r²SCAN predicts that AgTe2 (space group P-3m1, No. 164) has a r.m.s. velocity on the Fermi surface of 10.10 10⁵ m/s. r²SCAN predicts that ScNb (space group Pm-3m, No. 221) has a r.m.s. velocity on the Fermi surface of 4.81 10⁵ m/s, a plasma frequency ωp along a of 5.14 eV, a plasma frequency along the b axis of 5.14 eV and a Drude plasma frequency for E ∥ c of 5.14 eV. r²SCAN predicts that L12 AgAu3 (space group Pm-3m) has a r.m.s. velocity on the Fermi surface of 13.56 10⁵ m/s, a plasma frequency ωp along a of 8.53 eV, a plasma frequency along the b axis of 8.53 eV and a Drude plasma frequency for E ∥ c of 8.53 eV. r²SCAN predicts that ordered Hf0.5Zr0.5N (space group P63/mmc, No. 194) has a r.m.s. velocity on the Fermi surface of 4.83 10⁵ m/s, a plasma frequency ωp along a of 1.39 eV, a plasma frequency along the b axis of 1.39 eV and a Drude plasma frequency for E ∥ c of 2.35 eV. r²SCAN predicts that Sc3ZrN4 (space group Cmmm, No. 65) has a r.m.s. velocity on the Fermi surface of 8.62 10⁵ m/s, a plasma frequency ωp along a of 5.13 eV, a plasma frequency along the b axis of 4.92 eV and a Drude plasma frequency for E ∥ c of 5.15 eV. r²SCAN predicts that SrNiIn4 (space group Cmcm) has a r.m.s. velocity on the Fermi surface of 7.65 10⁵ m/s and an intermediate-to-minimum plasma frequency ratio of 1.2. r²SCAN predicts that HgTiS2 (space group P63/mmc, No. 194) has a r.m.s. velocity on the Fermi surface of 3.21 10⁵ m/s, a plasma frequency ωp along a of 2.11 eV, a plasma frequency along the b axis of 2.11 eV and a Drude plasma frequency for E ∥ c of 1.23 eV. r²SCAN gives GeAs3 (space group R-3m, No. 166) a r.m.s. velocity on the Fermi surface of 8.58 10⁵ m/s, a plasma frequency ωp along a of 4.24 eV, a plasma frequency along the b axis of 4.24 eV and a Drude plasma frequency for E ∥ c of 4.81 eV. r²SCAN predicts that D03 TaW3 has a r.m.s. velocity on the Fermi surface of 8.44 10⁵ m/s, a plasma frequency ωp along a of 6.94 eV, a plasma frequency along the b axis of 6.94 eV and a Drude plasma frequency for E ∥ c of 6.94 eV. r²SCAN predicts that In2MoS2 (space group P63/mmc, No. 194) has a r.m.s. velocity on the Fermi surface of 11.82 10⁵ m/s, a plasma frequency ωp along a of 7.82 eV, a plasma frequency along the b axis of 7.82 eV and a Drude plasma frequency for E ∥ c of 2.91 eV. r²SCAN predicts that Cu3SeS2 (space group I-4m2, No. 119) has a r.m.s. velocity on the Fermi surface of 4.83 10⁵ m/s, a plasma frequency ωp along a of 5.42 eV, a plasma frequency along the b axis of 5.42 eV and a Drude plasma frequency for E ∥ c of 4.97 eV. r²SCAN gives Ba2CdTaO6 (space group Fm-3m, No. 225) a r.m.s. velocity on the Fermi surface of 3.27 10⁵ m/s, a plasma frequency ωp along a of 2.93 eV, a plasma frequency along the b axis of 2.93 eV and a Drude plasma frequency for E ∥ c of 2.93 eV. r²SCAN gives Cs2YBi (space group Cmcm, No. 63) a r.m.s. velocity on the Fermi surface of 3.64 10⁵ m/s, a plasma frequency ωp along a of 2.60 eV, a plasma frequency along the b axis of 0.70 eV and a Drude plasma frequency for E ∥ c of 2.81 eV. r²SCAN gives CuZnSi (space group P63/mmc, No. 194) a r.m.s. velocity on the Fermi surface of 11.80 10⁵ m/s, a plasma frequency ωp along a of 7.77 eV, a plasma frequency along the b axis of 7.77 eV and a Drude plasma frequency for E ∥ c of 10.34 eV. r²SCAN gives Hf2Zr3C3 (space group P63/mmc, No. 194) a r.m.s. velocity on the Fermi surface of 2.95 10⁵ m/s, a plasma frequency ωp along a of 2.80 eV, a plasma frequency along the b axis of 2.80 eV, a Drude plasma frequency for E ∥ c of 1.97 eV and an intermediate-to-minimum plasma frequency ratio of 1.4. r²SCAN predicts that La2NiGe6 (space group Cmce) has a r.m.s. velocity on the Fermi surface of 3.70 10⁵ m/s and an intermediate-to-minimum plasma frequency ratio of 1.5.